When the neutral point defect S_Pt in ZrPtSSe3 (space group Pm) (24-atom cell) is calculated with evGW0@r2SCAN, the calculated largest energy gap near the Fermi level is 1.072 eV and the calculated HOMO-LUMO gap is 1.072 eV.